First-principles data

| Formula | Case | Theory | Remark | Result |
|---|---|---|---|---|
| aqueous cleavage of the Ti-N bond of Ti(NH2)3-NHTi(NH2)3 (a cluster model of a nitrogen-rich nitride of Ti) by acid hydrolysis with H3O⁺ | 3 further explicit waters, etchant at 1 mol/L, hydrolysis | PBE0-D3(BJ)/SMD//B3LYP-D4 | this method missed its lab check; includes the metal's uptake of water; the metal may hold too few waters; forms with a further bridge, which can be much lower, were left out | ΔGRC relative to isolated reactants (T = 25 °C) -421.4 kJ mol⁻¹; free energy barrier to Ti–N bond breaking measured from the isolated reactants at 25 °C -377.8 kJ mol⁻¹; relative Gibbs energy of the post-reaction complex (25 °C, separated reactants as zero) -418.4 kJ mol⁻¹ |
| HF-mediated Ga–N bond scission in the GaN model cluster Ga(OH)2(H2O)-NHGa(OH)2(H2O) in water | 3 further explicit waters, etchant at 1 mol/L, a path on which the metal first binds the new group | ωB97M-V/C-PCM//B3LYP-D4 | this method missed its lab check; includes the metal's uptake of water; the metal may hold too few waters; forms with a further bridge, which can be much lower, were left out | ΔGRC relative to isolated reactants (T = 25 °C) -5.1 kJ mol⁻¹; Gibbs energy of activation for TS1 measured from the separated reactants (Ga-F formation and H transfer, 25 °C) 10.2 kJ mol⁻¹; relative free energy of the pre-cleavage intermediate carrying a new non-aqua ligand on the metal (25 °C, sum of isolated reactants set to zero) -24.7 kJ mol⁻¹; Gibbs free energy of TS2 (Ga–N bond cleavage) relative to the separated reactants at 25 °C 11.4 kJ mol⁻¹; relative Gibbs energy of the post-reaction complex (25 °C, separated reactants as zero) -45.5 kJ mol⁻¹ |
| aqueous oxidation of the Si-H bond of Si(OSiH3)2(SiH3)-H (a cluster model of silicon's native oxide) by HO2⁻ | 3 further explicit waters, etchant at 1 mol/L, multistep oxidation | LC-ωPBE-D3(BJ)/SMD//B3LYP-D4 | this method missed its lab check | ΔGRC relative to isolated reactants (T = 25 °C) 26.9 kJ mol⁻¹; free energy ΔG of the reaction intermediate referenced to infinitely separated reactants (adduct, 25 °C) 1.0 kJ mol⁻¹; Gibbs free energy of TS2 (H–O formation, Si–H and O–O cleavage, H transfer) relative to the separated reactants at 25 °C 73.0 kJ mol⁻¹; relative Gibbs energy of the post-reaction complex (25 °C, separated reactants as zero) -467.7 kJ mol⁻¹ |
| Ge-Si bond breaking by H2O in the water-solvated GeH(OH)2-SiH3 cluster model of SiGe | 3 further explicit waters, in pure water, direct path with no adduct | ωB97M-V/C-PCM//B3LYP-D4 | this method missed its lab check | ΔGRC relative to isolated reactants (T = 25 °C) 9.6 kJ mol⁻¹; relative free energy of the first TS at 25 °C (Ge–O formation, Ge–Si rupture and H transfer, separated reactants taken as zero) 172.5 kJ mol⁻¹; ΔG(INT) relative to isolated reactants (bond cleaved, new group on central atom, T = 25 °C) 170.1 kJ mol⁻¹; relative Gibbs energy of the post-reaction complex (25 °C, separated reactants as zero) -10.2 kJ mol⁻¹ |
| Si-Si bond cleavage in SiHF2-SiH3 (a cluster model of silicon) by OH⁻ in aqueous solution | 3 further explicit waters, etchant at 1 mol/L, associative path | r2SCAN-D4/SMD//B3LYP-D4 | this method missed its lab check | ΔGRC relative to isolated reactants (T = 25 °C) 31.1 kJ mol⁻¹; ΔG(INT1, adduct) at 25 °C relative to separated reactants -55.6 kJ mol⁻¹; G(TS2) − G(separated reactants) for the Si–Si bond-breaking step at 25 °C -13.1 kJ mol⁻¹; relative free energy of the bond-cleaved second intermediate bearing a new group on its center (25 °C, sum of isolated reactants set to zero) -21.7 kJ mol⁻¹; ΔG(separated reactants → TS3) at 25 °C with 2 H transfers in TS3 -26.5 kJ mol⁻¹; relative Gibbs energy of the post-reaction complex (25 °C, separated reactants as zero) -169.3 kJ mol⁻¹ |
| Si-O bond breaking by HF2⁻(aq) in SiO2 modeled as a Si(OSiH3)(OH)F-OSiH3 cluster | 3 further explicit waters, etchant at 1 mol/L, associative path | DLPNO-CCSD(T)/CBS//B3LYP-D4 plus ωB97M-V/SMD solvation | this method missed its lab check | ΔGRC relative to isolated reactants (T = 25 °C) 23.2 kJ mol⁻¹; ΔG_TS1 vs. isolated reactants (Si–F bond making plus 2 H transfers, T = 25 °C) 49.3 kJ mol⁻¹; free energy ΔG of the reaction intermediate referenced to infinitely separated reactants (adduct, 25 °C) 13.1 kJ mol⁻¹; ΔG‡ of the second TS (Si–O scission with H transfer, 25 °C) measured from the separated reactants 48.4 kJ mol⁻¹; relative Gibbs energy of the post-reaction complex (25 °C, separated reactants as zero) -0.5 kJ mol⁻¹ |
| rupture of the Si–N linkage upon NH2O⁻ attack on Si(NHSiH3)2F–NHSiH3 (a molecular model of silicon nitride) in aqueous media | 3 further explicit waters, etchant at 1 mol/L, associative path | ωB97M-V/SMD//B3LYP-D4 | this method missed its lab check | ΔGRC relative to isolated reactants (T = 25 °C) 16.2 kJ mol⁻¹; ΔG(INT1, adduct) at 25 °C relative to separated reactants -26.8 kJ mol⁻¹; ΔG of the second intermediate vs. separated reactants (adduct, 25 °C) 22.4 kJ mol⁻¹; TS3 free energy vs. free reactants (Si-N bond rupture, 25 °C) 32.9 kJ mol⁻¹; relative Gibbs energy of the post-reaction complex (25 °C, separated reactants as zero) -55.6 kJ mol⁻¹ |
| acid hydrolysis of the Si–O bond in the SiO2 cluster model Si(OSiH3)3-OSiH3 by aqueous H3O⁺ | 3 further explicit waters, etchant at 1 mol/L, associative path | r2SCAN-D4/SMD//B3LYP-D4 | this method missed its lab check; probably too high, as the hydronium must stay beside the bond | ΔGRC relative to isolated reactants (T = 25 °C) 40.8 kJ mol⁻¹; ΔG(INT1, adduct) at 25 °C relative to separated reactants 95.5 kJ mol⁻¹; ΔG of TS2 vs. separated reactants (H transfer, 25 °C) 94.7 kJ mol⁻¹; ΔG of the second intermediate vs. separated reactants (adduct, 25 °C) 89.2 kJ mol⁻¹; TS3 free energy vs. free reactants (Si-O bond rupture, 25 °C) 91.1 kJ mol⁻¹; relative Gibbs energy of the post-reaction complex (25 °C, separated reactants as zero) 52.6 kJ mol⁻¹ |
| rupture of the Si–N linkage upon HF2⁻ attack on Si(NHSiH3)(OH)2–NHSiH3 (a molecular model of silicon nitride) in aqueous media | 3 further explicit waters, etchant at 1 mol/L, associative path | ωB97M-V/C-PCM//B3LYP-D4 | this method missed its lab check | ΔGRC relative to isolated reactants (T = 25 °C) 11.6 kJ mol⁻¹; Gibbs free energy of the first transition state (Si-F bond formation) relative to the separated reactants at 25 °C 62.8 kJ mol⁻¹; free energy ΔG of the reaction intermediate referenced to infinitely separated reactants (adduct, 25 °C) 11.7 kJ mol⁻¹; Gibbs free energy of TS2 (Si–N bond cleavage) relative to the separated reactants at 25 °C 13.8 kJ mol⁻¹; relative Gibbs energy of the post-reaction complex (25 °C, separated reactants as zero) -11.8 kJ mol⁻¹ |
| acid hydrolysis of the Ga–N bond in the GaN cluster model GaCl2(H2O)-NH2 by aqueous H3O⁺ | 3 further explicit waters, etchant at 1 mol/L, hydrolysis | ωB97M-V/SMD//B3LYP-D4 | this method missed its lab check; includes the metal's uptake of water; the metal may hold too few waters | ΔGRC relative to isolated reactants (T = 25 °C) 14.6 kJ mol⁻¹; Gibbs energy of the transition state relative to the separated reactants (Ga-N breaks and H transfer, 25 °C) 57.4 kJ/mol; relative Gibbs energy of the post-reaction complex (25 °C, separated reactants as zero) 1.8 kJ mol⁻¹ |
| aqueous cleavage of the Si-C bond of Si(OH)3-CH2OH (a cluster model of a low-k film, as made or after a plasma) by OH⁻ | 3 further explicit waters, etchant at 1 mol/L, associative path | ωB97M-V/SMD//B3LYP-D4 | this method missed its lab check | ΔGRC relative to isolated reactants (T = 25 °C) -7.3 kJ mol⁻¹; Gibbs free energy of the first transition state (Si-O bond formation) relative to the separated reactants at 25 °C 37.5 kJ mol⁻¹; free energy ΔG of the reaction intermediate referenced to infinitely separated reactants (adduct, 25 °C) 7.2 kJ mol⁻¹; ΔG‡(TS2) with respect to the separated reactants for Si–C scission with H transfer at 25 °C 103.0 kJ mol⁻¹; relative Gibbs energy of the post-reaction complex (25 °C, separated reactants as zero) -122.9 kJ mol⁻¹ |
| Si–H bond scission by OH⁻(aq) in the SiGe model cluster Si(GeH3)(SiH3)(OH)–H | 3 further explicit waters, etchant at 1 mol/L, associative path | r2SCAN-D4/SMD//B3LYP-D4 | this method missed its lab check | ΔGRC relative to isolated reactants (T = 25 °C) -18.5 kJ mol⁻¹; Gibbs energy of activation for TS1 measured from the separated reactants (Si-O formation and H transfer, 25 °C) 31.8 kJ mol⁻¹; free energy ΔG of the reaction intermediate referenced to infinitely separated reactants (adduct, 25 °C) 1.2 kJ mol⁻¹; ΔG(separated reactants → TS2) at 25 °C (2 H transfers with Si–H bond breaking) 27.4 kJ mol⁻¹; relative Gibbs energy of the post-reaction complex (25 °C, separated reactants as zero) -91.8 kJ mol⁻¹ |
| splitting of Si(OSiH3)(CH3)2–OSiH3 (a cluster mimicking low-k organosilica) at the Si–O bond by HF and H3O⁺ acting together in water | 3 further explicit waters, etchant at 1 mol/L, its parts already together, direct path with no adduct | ωB97M-V/SMD//B3LYP-D4 | this method missed its lab check | ΔGRC relative to isolated reactants (T = 25 °C) 32.2 kJ mol⁻¹; transition-state free energy at 25 °C for silicon–fluorine bond formation, silicon–oxygen bond cleavage and 3 hydrogen transfers, referenced to infinitely separated reactants 77.9 kJ mol⁻¹; relative Gibbs energy of the post-reaction complex (25 °C, separated reactants as zero) 9.7 kJ mol⁻¹ |
| the aqueous cleavage of the Si-O bond of Si(OH)2F-OSi(OH)3 (a cluster model of SiO2) by water (helped by F⁻) | 3 further explicit waters, etchant at 1 mol/L, associative path | ωB97M-V/SMD//B3LYP-D4 | this method missed its lab check | ΔGRC relative to isolated reactants (T = 25 °C) -10.4 kJ mol⁻¹; ΔG(INT1, adduct) at 25 °C relative to separated reactants 16.1 kJ mol⁻¹; ΔG of TS2 vs. separated reactants (H transfer, 25 °C) 29.4 kJ mol⁻¹; ΔG of the second intermediate vs. separated reactants (adduct, 25 °C) 24.8 kJ mol⁻¹; relative Gibbs energy of TS3 (Si-O scission and H transfer, 25 °C, separated reactants = 0) 43.7 kJ mol⁻¹; relative Gibbs energy of the post-reaction complex (25 °C, separated reactants as zero) 6.0 kJ mol⁻¹ |
| Nb-O bond breaking by H2O in the water-solvated NbO(OH)2-ONbO(OH)2 cluster model of Nb2O5 | 3 further explicit waters, in pure water, hydrolysis | r2SCAN-D4/SMD//B3LYP-D4 | this method missed its lab check; includes the metal's uptake of water; the metal may hold too few waters; forms with a further bridge, which can be much lower, were left out | ΔGRC relative to isolated reactants (T = 25 °C) -20.7 kJ mol⁻¹; free energy barrier to Nb–O bond breaking measured from the isolated reactants at 25 °C 25.8 kJ mol⁻¹; relative Gibbs energy of the post-reaction complex (25 °C, separated reactants as zero) 13.0 kJ mol⁻¹ |
| acid hydrolysis of the Zr–O bond in the ZrO2 cluster model ZrF3-OZr(OH)3 by aqueous H3O⁺ | 3 further explicit waters, etchant at 1 mol/L, hydrolysis | ωB97M-V/C-PCM//B3LYP-D4 | this method missed its lab check; includes the metal's uptake of water; the metal may hold too few waters; forms with a further bridge, which can be much lower, were left out | ΔGRC relative to isolated reactants (T = 25 °C) -155.0 kJ mol⁻¹; free energy barrier to Zr–O bond breaking measured from the isolated reactants at 25 °C -100.5 kJ mol⁻¹; relative Gibbs energy of the post-reaction complex (25 °C, separated reactants as zero) -117.1 kJ mol⁻¹ |
| Si-Si bond cleavage in SiH2F-SiH3 (a cluster model of silicon) by HF2⁻ in aqueous solution | 3 further explicit waters, etchant at 1 mol/L, associative path | DLPNO-CCSD(T)/CBS//B3LYP-D4 plus ωB97M-V/SMD solvation | this method missed its lab check | ΔGRC relative to isolated reactants (T = 25 °C) 29.6 kJ mol⁻¹; ΔG(INT1, adduct) at 25 °C relative to separated reactants 14.7 kJ mol⁻¹; G(TS2) − G(separated reactants) for the Si–Si bond-breaking step at 25 °C 73.5 kJ mol⁻¹; relative free energy of the bond-cleaved second intermediate bearing a new group on its center (25 °C, sum of isolated reactants set to zero) 65.9 kJ mol⁻¹; G_rel of intermediate 3 (bond cleaved, new substituent on the central atom, 25 °C, zero at isolated reactants) 54.0 kJ mol⁻¹; relative Gibbs energy of the post-reaction complex (25 °C, separated reactants as zero) -119.4 kJ mol⁻¹ |
| SiF3-OGe(OH)3 + HF2⁻ reaction (aqueous, Si-O cleavage, SiGe oxide cluster model) | 3 further explicit waters, etchant at 1 mol/L, associative path | ωB97M-V/C-PCM//B3LYP-D4 | this method missed its lab check | ΔGRC relative to isolated reactants (T = 25 °C) 4.2 kJ mol⁻¹; ΔG(INT1, adduct) at 25 °C relative to separated reactants -32.7 kJ mol⁻¹; relative free energy ΔG of transition state 2 (Si–F bond making accompanied by 4 H transfers) at 25 °C with the separated reactants taken as zero -5.9 kJ mol⁻¹; ΔG of the second intermediate vs. separated reactants (adduct, 25 °C) -52.1 kJ mol⁻¹; TS3 free energy vs. free reactants (Si-O bond rupture, 25 °C) -30.8 kJ mol⁻¹; relative Gibbs energy of the post-reaction complex (25 °C, separated reactants as zero) -48.9 kJ mol⁻¹ |
| aqueous cleavage of the Ga-N bond of [Ga(OH)3-NH2]⁻ (a cluster model of GaN in an alkali) by F⁻ | 3 further explicit waters, etchant at 1 mol/L, a path on which the metal first binds the new group | r2SCAN-D4/SMD//B3LYP-D4 | this method missed its lab check; continuum solvation is poor at so high a charge; includes the metal's uptake of water; the metal may hold too few waters | ΔGRC relative to isolated reactants (T = 25 °C) -2.6 kJ mol⁻¹; Gibbs free energy of the first transition state (Ga-F bond formation) relative to the separated reactants at 25 °C 33.3 kJ mol⁻¹; relative free energy of the pre-cleavage intermediate carrying a new non-aqua ligand on the metal (25 °C, sum of isolated reactants set to zero) 14.3 kJ mol⁻¹; Gibbs free energy of TS2 (Ga–N bond cleavage) relative to the separated reactants at 25 °C 24.7 kJ mol⁻¹; relative Gibbs energy of the post-reaction complex (25 °C, separated reactants as zero) 1.6 kJ mol⁻¹ |
| Ge-Ge bond oxidation by aqueous peracetic acid (Ge cluster model Ge(GeH3)2(OH)-GeH3) | 3 further explicit waters, etchant at 1 mol/L, one-step oxidation | PBE0-D3(BJ)/SMD//B3LYP-D4 | this method missed its lab check | ΔGRC relative to isolated reactants (T = 25 °C) 12.7 kJ mol⁻¹; Gibbs energy of the transition state relative to the separated reactants (3 Ge-O bonds form, Ge-Ge breaks and O-O breaks, 25 °C) 113.4 kJ/mol; relative Gibbs energy of the post-reaction complex (25 °C, separated reactants as zero) -347.4 kJ mol⁻¹ |
| the aqueous cleavage of the Si-N bond of Si(OH)2F-NHSiH3 (a cluster model of silicon nitride) by HF with H3O⁺ | 3 further explicit waters, etchant at 1 mol/L, its parts already together, associative path | PBE0-D3(BJ)/SMD//B3LYP-D4 | this method missed its lab check | ΔGRC relative to isolated reactants (T = 25 °C) 25.7 kJ mol⁻¹; Gibbs energy of activation for TS1 measured from the separated reactants (Si-F formation and H transfer, 25 °C) 41.4 kJ mol⁻¹; free energy ΔG of the reaction intermediate referenced to infinitely separated reactants (adduct, 25 °C) -22.4 kJ mol⁻¹; Gibbs free energy of TS2 (Si–N bond cleavage) relative to the separated reactants at 25 °C 0.2 kJ mol⁻¹; relative Gibbs energy of the post-reaction complex (25 °C, separated reactants as zero) -62.8 kJ mol⁻¹ |
| aqueous cleavage of the P-O bond of [PH(O)2-OCH2CH3]⁻ by acid hydrolysis with H3O⁺ | 3 further explicit waters, etchant at 1 mol/L, direct path with no adduct | ωB97M-V/C-PCM//B3LYP-D4 | this method missed its lab check | ΔGRC relative to isolated reactants (T = 25 °C) -14.6 kJ mol⁻¹; ΔG(separated reactants → TS, 25 °C) for concerted P–O bond formation and cleavage with 2 H transfers 85.6 kJ mol⁻¹; relative Gibbs energy of the post-reaction complex (25 °C, separated reactants as zero) -40.9 kJ mol⁻¹ |
| the aqueous cleavage of the Si-O bond of SiH2(OH)-OSiH3 (a cluster model of hydrogen silsesquioxane) by water | 3 further explicit waters, in pure water, associative path | DLPNO-CCSD(T)/CBS//B3LYP-D4 plus ωB97M-V/SMD solvation | this method missed its lab check | ΔGRC relative to isolated reactants (T = 25 °C) 20.6 kJ mol⁻¹; free energy ΔG of the reaction intermediate referenced to infinitely separated reactants (adduct, 25 °C) 94.2 kJ mol⁻¹; relative Gibbs energy of the post-reaction complex (25 °C, separated reactants as zero) 29.1 kJ mol⁻¹ |
| the aqueous oxidation of the Ge-H bond of GeH(SiH3)F-H (a cluster model of SiGe) by H2O2 | 3 further explicit waters, etchant at 1 mol/L, multistep oxidation | LC-ωPBE-D3(BJ)/SMD//B3LYP-D4 | this method missed its lab check | ΔGRC relative to isolated reactants (T = 25 °C) 26.1 kJ mol⁻¹; free energy ΔG of the reaction intermediate referenced to infinitely separated reactants (adduct, 25 °C) 65.0 kJ mol⁻¹; Gibbs free energy of TS2 (H–O bond formation, Ge–H and O–O bond cleavage) relative to the separated reactants at 25 °C 161.4 kJ mol⁻¹; relative Gibbs energy of the post-reaction complex (25 °C, separated reactants as zero) -358.8 kJ mol⁻¹ |
| the aqueous cleavage of the Ti-N bond of Ti(NH2)3-NHTi(NH2)3 (a cluster model of a nitrogen-rich nitride of Ti) by OH⁻ | 3 further explicit waters, etchant at 1 mol/L, hydrolysis | r2SCAN-D4/SMD//B3LYP-D4 | this method missed its lab check; includes the metal's uptake of water; the metal may hold too few waters; forms with a further bridge, which can be much lower, were left out | ΔGRC relative to isolated reactants (T = 25 °C) -309.8 kJ mol⁻¹; free energy barrier to Ti–N bond breaking measured from the isolated reactants at 25 °C -281.6 kJ mol⁻¹; relative Gibbs energy of the post-reaction complex (25 °C, separated reactants as zero) -301.1 kJ mol⁻¹ |
| Si-O bond breaking by H2O in the water-solvated Si(OH)3-OSiH3 cluster model of SiO2 | 4 further explicit waters, in pure water, associative path | ωB97M-V/C-PCM//B3LYP-D4 | this method missed its lab check | ΔGRC relative to isolated reactants (T = 25 °C) 12.9 kJ mol⁻¹; ΔG_TS1 vs. isolated reactants (Si–O bond making plus 2 H transfers, T = 25 °C) 99.0 kJ mol⁻¹; ΔG(INT1, adduct) at 25 °C relative to separated reactants 91.2 kJ mol⁻¹; ΔG of the second intermediate vs. separated reactants (adduct, 25 °C) 77.8 kJ mol⁻¹; relative Gibbs energy of the post-reaction complex (25 °C, separated reactants as zero) 31.7 kJ mol⁻¹ |
| Si-C bond-breaking step in wet etching of low-k OSG (modeled by the Si(CH3)3-CH3 cluster) by aqueous F⁻ | 3 further explicit waters, etchant at 1 mol/L, direct path with no adduct | PBE0-D3(BJ)/SMD//B3LYP-D4 | this method missed its lab check | ΔGRC relative to isolated reactants (T = 25 °C) 28.8 kJ mol⁻¹; Gibbs energy of the transition state relative to the separated reactants (Si-F forms, Si-C breaks and 2 H transfers, 25 °C) 202.5 kJ/mol; relative Gibbs energy of the post-reaction complex (25 °C, separated reactants as zero) 2.2 kJ mol⁻¹ |
| H3PO4-assisted hydrolysis of the Si–O bond in Si(CH3)(OH)2-OSi(OH)3 (a low-k organosilicate cluster model) in aqueous solution | 3 further explicit waters, etchant at 1 mol/L, direct path with no adduct | PBE0-D3(BJ)/SMD//B3LYP-D4 | this method missed its lab check | ΔGRC relative to isolated reactants (T = 25 °C) 3.2 kJ mol⁻¹; ΔG(separated reactants → TS, 25 °C) for concerted Si–O bond formation and cleavage with 2 H transfers 80.5 kJ mol⁻¹; relative Gibbs energy of the post-reaction complex (25 °C, separated reactants as zero) 10.1 kJ mol⁻¹ |
| aqueous silicon–hydrogen bond oxidation in the Si(SiH3)F2–H cluster model of Si with HO2⁻ as the oxidant | 3 further explicit waters, etchant at 1 mol/L, multistep oxidation | ωB97M-V/SMD//B3LYP-D4 | this method missed its lab check | ΔGRC relative to isolated reactants (T = 25 °C) 15.9 kJ mol⁻¹; free energy ΔG of the reaction intermediate referenced to infinitely separated reactants (adduct, 25 °C) -51.2 kJ mol⁻¹; relative Gibbs energy of the post-reaction complex (25 °C, separated reactants as zero) -502.7 kJ mol⁻¹ |
| the aqueous cleavage of the Si-Ge bond of Si(SiH3)2(OH)-GeH3 (a cluster model of SiGe) by HF2⁻ | 3 further explicit waters, etchant at 1 mol/L, associative path | LC-ωPBE-D3(BJ)/SMD//B3LYP-D4 | this method missed its lab check | ΔGRC relative to isolated reactants (T = 25 °C) 24.2 kJ mol⁻¹; ΔG_TS1 vs. isolated reactants (Si–F bond making plus 2 H transfers, T = 25 °C) 59.1 kJ mol⁻¹; ΔG(INT1, adduct) at 25 °C relative to separated reactants 43.9 kJ mol⁻¹; relative free energy of the bond-cleaved second intermediate bearing a new group on its center (25 °C, sum of isolated reactants set to zero) 67.4 kJ mol⁻¹; relative Gibbs energy of the post-reaction complex (25 °C, separated reactants as zero) -59.2 kJ mol⁻¹ |
| aqueous-phase Si–N bond cleavage by H2O in the silicon nitride model cluster Si(NH2)F2-NHSiH3 | 3 further explicit waters, in pure water, associative path | ωB97M-V/SMD//B3LYP-D4 | this method missed its lab check | ΔGRC relative to isolated reactants (T = 25 °C) 20.8 kJ mol⁻¹; Gibbs free energy of the first transition state (Si-O bond formation) relative to the separated reactants at 25 °C 34.0 kJ mol⁻¹; ΔG(INT1, adduct) at 25 °C relative to separated reactants 21.6 kJ mol⁻¹; ΔG of TS2 vs. separated reactants (H transfer, 25 °C) 39.2 kJ mol⁻¹; ΔG of the second intermediate vs. separated reactants (adduct, 25 °C) 35.7 kJ mol⁻¹; Gibbs free energy change for forming the third intermediate (adduct) from the isolated reactants at 25 °C -34.4 kJ mol⁻¹ |
| aqueous cleavage of the Si-H bond of Si(OH)-H on an edge of a ten-atom cage cut from silicon and capped with H, as on a (100) face (a cluster model of silicon) by HF2⁻ | 3 further explicit waters, etchant at 1 mol/L, associative path | ωB97M-V/C-PCM//B3LYP-D4 | this method missed its lab check | ΔGRC relative to isolated reactants (T = 25 °C) 24.8 kJ mol⁻¹; ΔG_TS1 vs. isolated reactants (Si–F bond making plus 2 H transfers, T = 25 °C) 52.4 kJ mol⁻¹; free energy ΔG of the reaction intermediate referenced to infinitely separated reactants (adduct, 25 °C) 37.1 kJ mol⁻¹; ΔG(separated reactants → TS2) at 25 °C (2 H transfers with Si–H bond breaking) 87.1 kJ mol⁻¹; relative Gibbs energy of the post-reaction complex (25 °C, separated reactants as zero) -60.8 kJ mol⁻¹ |